isolated Ru adatom on Pt(111) under 3% biaxial compressive strain; transition-state theory on RPBE with r2SCAN+rVV10's prefactor (remark: not checked against measurements); hopping rate per path in the easiest direction at 25 °C 6.4e+09 s⁻¹; hopping rate per path in the easiest direction at 100 °C 2.1e+10 s⁻¹; hopping rate per path in the easiest direction at 250 °C 8.3e+10 s⁻¹
Mg-doped polar orthorhombic Hf0.25Zr0.75O2 (Pca2₁) with Mg on 3.12% of cation sites and charge-compensating vacancies on 1.56% of O sites, zero external stress, random alloy modelled by one Zr24Hf7MgO63 SQS; LDA (remark: not checked against measurements); a 5.196 Å; cell length b 5.005 Å; cell length c 5.034 Å
bare Si(001) slab with 2×1 surface periodicity, reaction B(CH3)3(g) → B(CH3)2* + CH3* (dissociative adsorption; the two halves go to the two atoms of one dimer) at whichever two nearby dimer atoms give the lowest path (bare Si and bare Si), simulation cell of area 2.36 nm²; RPBE//r2SCAN+rVV10 (remark: not checked against measurements); adsorption energy prior to reaction (negative values indicate binding) 0.12 eV; reaction energy ΔE_r with respect to the isolated reactants -1.33 eV
gaseous WOCl4(thf), name: tetrachlorooxo(tetrahydrofuran)tungsten; ωB97M-V//ωB97X-D3(BJ) (remark: not checked against measurements; an electronic state is unsure); vertical IP 10.61 eV